Calculated properties

crystal & space group & system & functional & result \\
\hline
Zr4AlC3 & P63/mmc & - & DFT (r2SCAN) & shear elastic modulus 125 GPa; Young's modulus E 298 GPa \\
monoclinic Si$_{2}$BP & Cc, monoclinic & - & r2SCAN+rVV10 & formation energy -0.1 eV per atom \\
triclinic C$_{18}$S$_{2}$F$_{10}$ & P$\bar{1}$, triclinic & (010)-oriented surface & r2SCAN+D4 & surface energy σ 0.1 J m-2 \\
rhombohedral Bi$_{2}$FeGaO$_{6}$ & R3, rhombohedral & - & hybrid DFT (HSE06) & calculated minimum direct energy gap 3.57 eV; ρ$_{calc}$ 8.54 g/cc; E$_{hull}$ (compound itself excluded from the hull) 58 meV atom⁻¹ \\
Cu3NiCr8S16 & R3m & - & DFT (r2SCAN) & bulk modulus K 94 GPa \\
orthorhombic NaGe$_{2}$N$_{3}$ & Cmc2$_{1}$, orthorhombic & - & DFT (r2SCAN) & formation energy -0.3 eV per atom \\
cubic Ca$_{6}$Zn$_{2}$N & Fm$\bar{3}$m, cubic & (311)-oriented surface & DFT (r2SCAN) & surface energy σ 0.6 J m-2 \\
cubic Sc$_{4}$Ru$_{7}$Ge$_{6}$ & Im$\bar{3}$m, cubic & (211)-oriented surface & DFT (LDA) & surface energy σ 2.0 J m-2 \\